{"formula": "Sr2AuCoSi2", "sg": "P-4m2", "xc": "SevenNet-0 (machine-learned potential)", "remark": "not the ground state; doubtful: it relaxed to a cell whose proportions differ from the given one's by over 8%; without LO-TO splitting", "top zone-centre optical mode [cm⁻¹]": 309}